Calculations on the reaction Al(hfac)(CH3)2* → Al(hfac)(CH3)* + CH3* on Ru(0001) (hfac: hexafluoroacetylacetonate) with harmonic transition-state theory on optB88-vdW//rev-vdW-DF2 (remark: the same calculation in rev-vdW-DF2 missed its lab check on barriers) yield a log10 of the rate constant of the forward reaction in s⁻¹ at 200 °C of 11.7, a log10 of the rate constant of the forward reaction in s⁻¹ at 300 °C of 11.9, a log10 of the rate constant of the forward reaction in s⁻¹ at 400 °C of 12.1, a log10 kb (s⁻¹ per site, unit coverages) at 300 °C of 4.8 and a log₁₀ of the surface reaction probability per collision from the gas phase at 300 °C of 0.0.
With rev-vdW-DF2, we obtain for an ordered monolayer of the silanetriol C8H20O3Si (O-H* + R-Si(OH)3 → O-Si(OH)2R* + H2O, R = octyl) on low-cristobalite SiO₂(101) with single (non-geminal) silanols at an areal density of 4.9 nm⁻² (2.45 molecules per nm², 1 per cell) (remark: the silanes aren't cross-linked) a no. of gauche bonds in tails of 0 per cell, a mean number of surface anchoring bonds of 1 per molecule and a molecule–substrate bond length d(Si–O) of 1.66 Å.
Calculations on the solution equilibrium [Al(H₂O)₆]^3+ + C₆H₄NO₂^- <=> [Al(C₆H₄NO₂)(H₂O)₄]^2+ + 2 H₂O with water as the solvent (ligand, in any protonation state: picolinate) with PBE0-D3(BJ)/SMD//B3LYP-D4 with 12 explicit outer waters (remark: the same calculation in ωB97M-V/SMD missed its lab check; the method's mean absolute error on like measurements is 2.2 log units) yield a log10 of the complex formation constant at 25 °C of 8.7.
With scalar-relativistic LDA, we obtain for the rhenium–gold neutral-atom pair in isolation (lowest electronic state found, relative to the separate atoms) (remark: not checked against measurements) a potential energy of interaction with the atoms 0.45 Å apart of 7763.0 eV, a potential energy of interaction with the atoms 0.5 Å apart of 5423.0 eV, a potential energy of interaction with the atoms 0.6 Å apart of 2765.9 eV, a potential energy of interaction with the atoms 0.7 Å apart of 1525.0 eV, a potential energy of interaction with the atoms 0.8 Å apart of 876.8 eV and a potential energy of interaction with the atoms 0.9 Å apart of 519.2 eV.